{"compound": "Hg₃TaOF₅", "space_group": "Cm", "method": "r2SCAN+rVV10", "volume [Å³/atom]": 16.1}
{"compound": "SrMgAsH", "space_group": "P3m1", "method": "QSGW with the vertex", "band gap by QSGW with the vertex [eV]": 2.92, "least direct gap by QSGW with the vertex [eV]": 3.62}
{"compound": "bixbyite-type chromic oxide", "method": "r2SCAN+U", "holes' least distance to the next band, among the states near their edge [eV]": 0.00, "hole mass in the lightest direction [mₑ]": 6.20, "hole mass in the heaviest direction [mₑ]": 6.20, "holes' distance to the next band at their edge [eV]": 0.05, "distance from the electrons' edge to the other spin's [eV]": 0.54, "distance from the holes' edge to the other spin's [eV]": 2.06}
{"compound": "vanadium cobalt boride (VCoB)", "space_group": "Pnma", "method": "r2SCAN", "remark": "the magnetic order is undecided", "magnetic moment [μB/atom]": 0.15}